compound & space group & case & functional & remark & result \\
\hline
Si & - & scandium substitutional (Sc_Si), charge +1, Sc relaxed off the site & r2SCAN & rough, as its electronic state depends on the k-points & Sc displacement from the ideal lattice site 0.68 Å \\
pre-reactive complex of the abstraction ReF6 + H → ReF5 + HF in the gas phase & - & triplet & ωB97X-D3(BJ) & - & entropy minus the summed entropies of the isolated reactants, all at 1 bar and 298 K -31.6 J/(mol K); overall charge on the first reactant's atoms by Hirshfeld (stockholder) partitioning 0.00 e; total spin population on the atoms of the first reactant 1.01 \\
monolayer of InSe in vacuum with two neighboring selenium atoms missing from the same plane & - & - & r²SCAN+rVV10 & not checked against measurements & charge-neutral formation energy relative to the elemental solid of Se 4.82 eV; zero-charge formation energy in In-rich growth conditions 2.42 eV; zero-charge formation energy in Se-rich growth conditions 4.82 eV \\
the gas-phase dissociation Hmmp → (CH3)2COH + CH2OMe & - & parent molecule: 1-methoxy-2-methyl-2-propanol & ωB97M-V//ωB97X-D3(BJ) & not checked against measurements & bond dissociation energy (BDE) at 0 K 3.52 eV \\
glassy InGaZnO4 & - & Ga atom (bonded to 5 O; 3.78 Å from the defect) at an O vacancy (charge +2; the missing O was bonded to 2 In and 1 Zn; nearest metals Zn at 2.1 Å, In at 2.2 Å, In at 2.4 Å, Ga at 3.1 Å and Ga at 3.4 Å) & r2SCAN & such values missed their lab check; a learned potential made the glass & C_Q (e²qQ/h) of ⁷¹Ga 21.2 MHz; η (EFG) 0.22 \\
orthorhombic HfO2 & No. 29 & nitrogen at the oxygen position (N_O), charge 0, spin 1/2, on the O site with 3 Hf at a mean 2.10 Å, about C1 symmetry, nucleus: O with 3 Hf at 2.03 to 2.14 Å, 2.81 Å from the atom with the most spin & r²SCAN on HSE06 geometries & the electron may be partly the host's own; in a test radical the isotropic part was over 25% off the all-electron value & ¹⁷O hyperfine coupling (Axx + Ayy + Azz)/3 -10.4 MHz; anisotropic ¹⁷O hyperfine coupling constant b (A∥ = a + 2b) -4.31 MHz \\
aqueous cleavage of the Ge-N bond of Ge(OH)3-NHGeH3 (a cluster model of germanium oxynitride) by HCl & - & 3 further explicit waters, etchant at 1 mol/L, its parts already together, associative path & r²SCAN-D4/SMD//B3LYP-D4 & this method missed its lab check; the change with temperature is unreliable & lg(k/s⁻¹) per bond from Eyring theory at 80 °C and c(preassociated etchant) = 1 mol/L 7.1 \\
gas-phase dissociation Ge(SiMe3)Cl3⁺ → GeCl3⁺ + SiMe3 & - & - & ωB97M-V//ωB97X-D3(BJ) & not checked against measurements & ΔE of dissociation at 0 K 2.83 eV \\
cubic Ir & No. 225 & freestanding 1.78 nm (111) film, 8 atomic layers, with 7.8 F atoms/nm² adsorbed in an ordered layer on the top face & r2SCAN & - & relaxed interlayer distance between layers 1 and 2 from the top 2.163 Å; relaxed interlayer distance between layers 2 and 3 from the top 2.223 Å; relaxed interlayer distance between layers 3 and 4 from the top 2.231 Å \\
a free-standing (100) film of 8 cation layers cut from tetragonal (P42/nmc) ZrO2 & - & indexed on a 3.6 × 3.6 × 5.2 Å cell, with 3 H2O taken up on each face per 37 Å² cell & r²SCAN+rVV10 & not checked against measurements & layer-resolved ECoN averaged over both slab faces, cation layer 1 from the surface 6.25; layer-resolved ECoN averaged over both slab faces, cation layer 2 from the surface 7.0; layer-resolved ECoN averaged over both slab faces, cation layer 3 from the surface 6.6; layer-resolved ECoN averaged over both slab faces, cation layer 4 from the surface 6.7 \\
gas-phase dissociative electron attachment e⁻ + Mo(NtBu)2Cl2 → Mo(NtBu)2Cl + Cl⁻ & - & - & B2GP-PLYP-D3(BJ)//ωB97X-D3(BJ) & not checked against measurements; spin-contaminated & minimum energy thermochemically required for the reaction at 0 K 1.06 eV \\
β-Ga2O3 & C2/m & Tc on Ga's site, on the Ga site with 4 O neighbours at a mean 1.84 Å, net spin 1 μB at charge +3 and 2 μB at charge +2, in a metastable form at charge +2 & HISS & this method missed its lab check & (3+/2+) triple donor level above the valence band 1.33 eV; (3+/2+) triple donor level below the conduction band 4.06 eV \\
CN adsorbed on Ru(0001) precovered with 7.9 CH per nm² & - & 1.02 nm² cell & rev-vdW-DF2 & the layer has a lower arrangement that the search missed & d(C_ads–Ru_surf), shortest 1.96 Å; d(N_ads–Ru_surf), shortest 2.31 Å; C–N bond distance in the adsorbate 1.23 Å \\
reaction of the OH⁻ anion with Si(OH)3–OSiH3 (model compound for SiO2) that cleaves the Si–O linkage in water & - & no further explicit waters, etchant at 1 mol/L, associative path & r²SCAN-D4/SMD//B3LYP-D4 & this method missed its lab check; the change with temperature is unreliable; with so few waters the separated reactants lie too high, so the etchant seems too reactive & log₁₀(k_TST/s⁻¹) per bond (80 °C, [etchant] = 1 M) 4.4 \\
amorphous In-Zn oxide (In:Zn = 5:1) & - & - & r2SCAN & a learned potential made the glass & high-frequency relative permittivity (ε∞) 4.53; density 6.63 g/cm³ \\
aqueous Si-N acid hydrolysis of Si(NH2)2(OH)-NH2 (SiN cluster model) with H3O⁺ & - & 3 further explicit waters, etchant at 1 mol/L, associative path & ωB97M-V/SMD//B3LYP-D4 & this method missed its lab check & electronic energy ΔE of the prereaction complex referenced to the free reactants -92.3 kJ mol⁻¹; electronic energy of the Si–O bond-forming first transition state with respect to the separated reactants -76.0 kJ mol⁻¹; electronic energy of TS2 (3 H transfers) relative to the separated reactants -83.7 kJ mol⁻¹; electronic energy of the second intermediate (adduct) relative to the isolated reactants -171.7 kJ mol⁻¹; electronic energy of TS3 (Si-N bond cleavage) relative to the separated reactants -120.8 kJ mol⁻¹; Eel(product complex) − Eel(separated reactants) -208.1 kJ mol⁻¹ \\
otherwise H-covered 4H-SiC(000-1) & - & reaction H(g) + CH3* → CH2* + H2(g) (abstraction by a radical) at a surface C atom, a neighbouring C bears H, 0.98 nm² cell & r²SCAN+rVV10 & this method missed its lab check on barriers & surface reaction barrier from the adsorbed reactant, E_act 0.11 eV; transition-state energy relative to the separated reactants 0.02 eV; reverse activation energy from the adsorbed products 0.51 eV; max(Ej − Ei) over all states i and later states j of the reaction path, including the desorbed state 0.11 eV \\
reaction Cu(hfac)(cod)* + H* → Cu(cod)* + Hhfac* on Al-terminated θ-CuAl2(001) & - & Hhfac: hexafluoroacetylacetone (enol), cod: 1,5-cyclooctadiene, hfac: hexafluoroacetylacetonate & RPBE//rev-vdW-DF2 & this method puts whole depositions too far uphill; a bond is so stretched that an adsorbate may be little more than its pieces & reaction energy with each species adsorbed separately -0.67 eV \\
Zr5AlSb3 & P63/mcm & r2SCAN structure & LAK & - & ballistic conductance per unit area across the (0001) plane 0.239 ×10¹⁵ S/m²; ballistic conductance per unit area across the (10-10) plane 0.229 ×10¹⁵ S/m²; ballistic conductance per unit area across the (11-20) plane 0.227 ×10¹⁵ S/m²; ballistic conductance per unit area across the (10-11) plane 0.242 ×10¹⁵ S/m² \\
the reaction TiCp(NH)* → Ti(NH)* + (Cp)* on N/Ti-terminated TiN(100) & - & - & rev-vdW-DF2 & - & d(Ti–C) at the transition state for the bond being cleaved 3.10 Å; ν‡ (magnitude of the imaginary frequency, fixed slab) 106 cm-1; net Bader charge on the adsorbate in the activated complex -0.42 e; ZPE correction to Ea,fwd -0.10 eV \\
pristine W(110) & - & ordered monolayer of the alkyne C8H6 (R-C≡CH → RCC* + ½ H2, R = phenyl), 3.54 molecules per nm², 1 per cell & optB88-vdW on rev-vdW-DF2 geometries & not checked against measurements & energy change per molecule on reaction of the gas with the uncoated surface (negative if energy is released) -4.00 eV \\
aqueous cleavage of the Si-N bond of Si(NH2)2F-NHSiH3 (a cluster model of silicon nitride) by acetic acid & - & 3 further explicit waters, etchant at 1 mol/L, associative path & ωB97M-V/C-PCM//B3LYP-D4 & this method missed its lab check; in ωB97M-V/SMD it lies below a neighboring minimum, so is no barrier from that side & Gibbs free energy of the second transition state (H transfer) relative to the separated reactants at 25 °C 3.2 kJ mol⁻¹; Gibbs energy of the hydrogen-transfer transition state TS5 referenced to infinitely separated reactants at 25 °C 4.0 kJ mol⁻¹ \\
a-Si:H (10% H, H12Si108 cell) & - & one Ar atom, at one cell's bottleneck, in a ring of 11 Si atoms, centred 1.8 Å from the nearest atom of the undisturbed glass, closest contact Ar to H 2.40 Å, at the transition state & r²SCAN+rVV10 & a learned potential made the glass; bonds of the glass change & highest harmonic vibrational wavenumber of the guest in the rigid glass 240 cm-1; 2nd highest harmonic frequency from the guest-only partial Hessian 190 cm-1 \\
O vacancy occupied by two H in amorphous Ga-Zn oxide with Ga:Zn = 5:1 & - & mean over sites & HISS + transition-state theory with r²SCAN prefactors & a learned potential made the glass; not checked against measurements & log10 of the lowest-barrier hop rate per second, two H on metals → one H on metal + hydroxyl, charge 0, 100 °C -7.8; log10 of the lowest-barrier hop rate per second, two H on metals → one H on metal + hydroxyl, charge 0, 250 °C -1.8; log10 of the lowest-barrier hop rate per second, two H on metals → one H on metal + hydroxyl, charge 0, 400 °C 1.6 \\